First-principles data

a-SiO2 with a surface OH coverage of 4.1 per nm², reaction O-H* + HfCpCl3 → O-HfCl3* + CpH (HfCpCl3 = trichloro(cyclopentadienyl)hafnium) at a full inhibitor layer of acetic acid (bound by AcOH + OH* → C2H3O2* + H2O; 3.4 per nm²), less one molecule per cell,, 1.45 nm² supercell, gas pressure 10 Pa
functional: transition-state theory on ωB97M-V//r2SCAN+rVV10
remark: not checked against measurements; one patch of a glass that a learned potential made; the slab has a lower form; with estimated vibrations
log10(k/s⁻¹) from the adsorbed state at 250 °C: -3.2